Calculated properties

* AlMe2Cl adsorbed on hydroxylated β-Ga2O3(010), with 5.8 terminal OH and 5.8 bridging OH per nm², adsorbed without dissociation, 0.73/nm²: HSE06-D3//r2SCAN+rVV10 (remark: not checked against measurements; counts from the monomer, though the vapour can be largely dimers) adsorption energy, defined as E(adsorbate/surface) − E(surface) − E(free adsorbate) -2.04 eV
* Ba-doped tetragonal (P42/nmc) Hf0.5Zr0.5O2 with Ba on 3.12% of cation sites and compensating vacancies on 1.56% of O sites, ε_xx = ε_yy = +3% referred to the polar phase's (001) plane, this phase's own lowest-energy orientation, one SQS realization, Zr16Hf15BaO63: r2SCAN meta-GGA (remark: not checked against measurements; the tetragonal cell is distorted, and is tetragonal only on average) minimum pseudocubic lattice parameter 5.081 Å, intermediate pseudocubic lattice parameter 5.206 Å, length of the longest pseudocubic cell edge 5.447 Å